Calculated properties

formula; symmetry; system; method; result
β′-AuZn; -; Au-197 Moessbauer spectrometry; r2SCAN; "Au quadrupole splitting 0.01 mm/s; V_zz(Au) 0.084 ×10²¹ V/m²; EFG asymmetry parameter η at the Au site 0.00"
orthorhombic IrPt2Zn8; Immm; Ir-193 Moessbauer spectrometry; r2SCAN; "Ir quadrupole splitting -1.63 mm/s; V_zz(Ir) -10.5 ×10²¹ V/m²; EFG asymmetry parameter η at the Ir site 0.25"
tetragonal Y2RhAu; P4/mmm; Au-197 Moessbauer spectrometry; r2SCAN; Au quadrupole splitting 0.02 mm/s
orthorhombic Ba2Au2In; Cmmm; Au-197 Moessbauer spectrometry; r2SCAN; "Au quadrupole splitting 3.19 mm/s; V_zz(Au) 28.5 ×10²¹ V/m²; EFG asymmetry parameter η at the Au site 0.58"